Computed values

Q: What does MACE-MPA-0 (machine-learned potential) give for FeCo₃Ga₂ (P3̄m1)?
A: The Voigt–Reuss–Hill shear modulus is 88.19 GPa, the polycrystalline Young's modulus (Hill) is 229.8 GPa, the C11 is 346.8 GPa, the C12 is 137.9 GPa, the C13 is 106.8 GPa and the C33 is 354.9 GPa.